crystal & symmetry & method & remark & E_f [eV atom⁻¹] \\
\hline
tetragonal scheelite lutetium niobate & - & PBEsol & doubtful: two programs disagree under PBEsol & -3.24 \\
Ni2PdHfGe2 & P4mm & PBEsol & - & -0.51 \\